Relaxed structures from a DFT study of cleavage through a sheet of Sc on Mo sites in the (100) plane of Mo (Im-3m); 2.52 Sc per nm² or 1 per 4 primitive cells of the plane, neutral cell, cut between atomic planes 1.58 Å apart

They can include metastable forms, forms that only their symmetry keeps from distorting, and reference structures, such as a clean host or a free molecule. Many lattices were held, and may come from another functional. Learned potentials proposed many of the starting structures, and made any amorphous part.

A slab (39 Mo and 1 Sc atoms), relaxed in r2SCAN with the first 8 atoms held:
40
Lattice="6.3028 0 0 0 6.3028 0 0 0 26.7" pbc="T T F"
Mo 1.576 1.575 12.553
Mo 4.727 1.575 12.553
Mo 1.576 4.727 12.553
Mo 4.727 4.727 12.553
Mo 0 0 14.128
Mo 3.152 0 14.128
Mo 0 3.151 14.128
Mo 3.152 3.151 14.128
Mo 1.403 1.402 6.365
Mo 4.907 1.753 6.365
Mo 4.557 4.557 6.369
Mo 1.753 4.906 6.365
Mo 3.166 0.013 7.801
Mo 3.145 3.144 7.802
Mo 0.014 3.165 7.801
Mo 6.297 6.296 7.802
Mo 1.576 1.575 9.406
Mo 4.733 1.579 9.407
Mo 1.58 4.732 9.407
Mo 4.728 4.728 9.408
Mo 0 0 10.972
Mo 3.154 0 10.965
Mo 3.15 3.149 10.964
Mo 0.001 3.153 10.965
Mo 1.58 1.579 15.714
Mo 4.727 1.573 15.708
Mo 1.574 4.726 15.708
Mo 4.724 4.724 15.697
Mo 3.153 0.001 17.251
Mo 0.002 3.152 17.251
Mo 3.151 3.15 17.318
Mo 6.294 6.293 17.281
Mo 1.572 1.571 18.889
Mo 4.737 1.566 18.883
Mo 1.567 4.736 18.883
Mo 4.727 4.726 18.856
Mo 3.195 0.117 20.233
Mo 0.118 3.194 20.233
Mo 6.156 6.156 20.284
Sc 3.189 3.188 20.753

A periodic cell of the crystal with a sheet of the guest (Mo39Sc), relaxed in r2SCAN with its height free:
{"group": "P4/mmm", "cell": {"a": 6.303, "c": 15.811}, "sites": [["Mo", "1b", 0, 0, 0.5], ["Mo", "2e", 0, 0.5, 0.5], ["Mo", "2g", 0, 0, 0.1005], ["Mo", "2g", 0, 0, 0.3009], ["Mo", "2h", 0.5, 0.5, 0.0996], ["Mo", "2h", 0.5, 0.5, 0.2998], ["Mo", "4i", 0, 0.5, 0.0997], ["Mo", "4i", 0, 0.5, 0.299], ["Mo", "4j", 0.25, 0.25, 0], ["Mo", "8r", 0.2467, 0.2467, 0.398], ["Mo", "8r", 0.2502, 0.2502, 0.1993], ["Sc", "1d", 0.5, 0.5, 0.5]]}
